According to r2SCAN, a substitutional Bi impurity at the Te site (Bi_Te) (site 1 of 2) in Cd3Hg3S4Te2 (space group #156) (1 in 6) has a unit-cell edge length a of 4.306 Å, a c lattice constant of 21.48 Å, an average distance from the dopant site to its 4 nearest neighbors of 2.809 Å and a relative change in volume per atom of 0.104 %.
At the r²SCAN+D3(BJ) level, a substitutional Se impurity at the O site (Se_O) (2-fold site) in copper(II) metasilicate (space group #51) (1 in 18) (remark: not the ground state) shows a unit-cell edge length a of 8.728 Å, a unit cell dimension b of 2.883 Å, a c lattice constant of 4.951 Å, an average distance from the dopant site to its 2 nearest neighbors of 2.216 Å and a relative change in volume per atom of 10.80 %.
At the r2SCAN level, Ti2Rh2CoCuAl2 (space group #115) shows a unit-cell edge length a of 4.247 Å and a c lattice constant of 6.025 Å.
According to HSE06+D3, a substitutional P impurity at the Se site (P_Se) (site 2 of 2) in selenious anhydride (space group #26) (1 in 8) has a unit-cell edge length a of 5.049 Å, a unit cell dimension b of 4.526 Å, a c lattice constant of 7.753 Å, an average distance from the dopant site to its 3 nearest neighbors of 1.552 Å and a relative change in volume per atom of -0.428 %.
At the r2SCAN level, a substitutional Cd impurity at the Ta site (Cd_Ta) in theta-tantalum(III) nitride (space group #187) (1 in 18) shows a unit-cell edge length a of 2.952 Å, a c lattice constant of 2.881 Å, an average distance from the dopant site to its 6 nearest neighbors of 2.374 Å and a relative change in volume per atom of 0.970 %.
According to r²SCAN+D3(BJ), Zr2TaS6 (space group C2/m) has a unit-cell edge length a of 13.29 Å, a unit cell dimension b of 3.548 Å, a c lattice constant of 8.513 Å, a theoretical density of 4.779 g/cm^3, a mean nearest-neighbor separation of 2.501 Å and a β (conventional cell) of 105.8 °.
According to PBEsol, a substitutional Ga impurity at the Si site (Ga_Si) (4-fold site) in PuPt2Si2 (space group #129) (25% Ga) (remark: not the ground state) has a unit-cell edge length a of 4.169 Å, a c lattice constant of 9.982 Å, an average distance from the dopant site to its 4 nearest neighbors of 2.473 Å and a relative change in volume per atom of 1.532 %.
At the r2SCAN level, a substitutional Si impurity at the As site (Si_As) (4-fold site) in Na3Ca3AlAs4 (space group #186) (1 in 16) shows a unit-cell edge length a of 9.393 Å, a c lattice constant of 7.215 Å, a d_avg (doped site to nearest atom) of 2.488 Å and a relative change in volume per atom of 0.328 %.